Calculated properties

According to HSE12, Li2US3 (space group #12) has a magnetic moment per atom of 0.33 μ_B/atom.